SrCaS2 [P4/mmm] was studied in HSEsol, where its net magnetic moment equals 0.00 μB/atom.
inverse perovskite InSm3N was studied in r²SCAN (remark: 4f moments left out), where its net magnetic moment equals 0.00 μB/atom.